First-principles data

Within HSE06, a (001) film of As1 Ir1 Sb1 (roughly 9 angstroms thick, using the ordered phase's crystallographic axes) is found to have a theoretical band gap of 0.0 eV.

Within HSEsol, the (010) face of Cd1 Hg4 S5 (Cm) (slab thickness = 6.2 Å) is found to have a theoretical band gap of 1.8 eV.